DFT results

## cubic EuO3Ti
r2SCAN results
formation energy: -3.45 eV atom⁻¹

## HgSO4 [Pmn21]
r2SCAN+rVV10, corrected for spin-orbit coupling results
formation energy: -1.18 eV atom⁻¹
measured: formation enthalpy = -707.5 kJ/mol (298 K)

## B11 ZrAg [P4/nmm]
r2SCAN results
formation energy: -0.13 eV atom⁻¹

## Nowotny–Juza CdLiP
r2SCANh results
formation energy: -0.59 eV atom⁻¹

## BiP2S7Tl2 [C2/c]
LDA results
formation energy: -0.38 eV atom⁻¹

## Bi12GeO20 [I23]
optB86b-vdW results
formation energy: -1.40 eV atom⁻¹

## orthopyroxene GeMnO3
RPBE results
formation energy: -1.44 eV atom⁻¹

## LiBaF3 [Pm-3m]
r2SCANh results
formation energy: -3.83 eV atom⁻¹